beta-Sn [I41/amd] was studied in rev-vdW-DF2, where its lowest zone-centre optic mode frequency (negative when imaginary) equals 41.41 cm⁻¹.
ordered AlP0.5As0.25Sb0.25 [P-42m] (-2.4% uniaxial deformation along [110]) was studied in DFT (PBE), where its lowest zone-centre optic mode frequency (negative when imaginary) equals 85.44 cm⁻¹.
Within DFT (PBEsol), CdZnS2 [P-4m2] is found to have a lowest zone-centre optic mode frequency (negative when imaginary) of 61.84 cm⁻¹ and an orientationally averaged electronic relative permittivity εr,∞ of 6.271.
Cs2RbI3 [I4/mmm] was studied in SevenNet-l3i5 (machine-learned potential), where its lowest zone-centre optic mode frequency (negative when imaginary) equals 11.71 cm⁻¹.
AgAl [P-6m2] (+1.6% uniaxial deformation along [0001]) was studied in SevenNet-0 (machine-learned potential), where its lowest zone-centre optic mode frequency (negative when imaginary) equals 103.7 cm⁻¹.
CoRh [Cmcm] was studied in PET-OMat-S (machine-learned potential) (remark: not the ground state), where its lowest zone-centre optic mode frequency (negative when imaginary) equals 126.6 cm⁻¹.
HgTe [F-43m] (+1.6% uniaxial strain along [110], other dimensions held) was studied in DFT (PBE), where its lowest zone-centre optic mode frequency (negative when imaginary) equals 91.48 cm⁻¹.
Sr2CaTa3O9 [Cmmm] was studied in MACE-MPA-0 (machine-learned potential), where its lowest zone-centre optic mode frequency (negative when imaginary) equals -113.9 cm⁻¹.
Within PET-OMAD-S (machine-learned potential), YSc4N5 [R-3m] is found to have a lowest zone-centre optic mode frequency (negative when imaginary) of 116.5 cm⁻¹.
Within PET-OMAD-S (machine-learned potential), ordered W0.75Mo0.25O3 [R-3] is found to have a lowest zone-centre optic mode frequency (negative when imaginary) of -236.5 cm⁻¹.
Within PET-OMat-S+D3(BJ) (machine-learned potential), Bi3Te2Se [P3m1] is found to have a lowest zone-centre optic mode frequency (negative when imaginary) of 17.87 cm⁻¹.
Within PET-OMAD-S (machine-learned potential), Ta3Zr2C3Si2 [R3m] is found to have a lowest zone-centre optic mode frequency (negative when imaginary) of 31.42 cm⁻¹.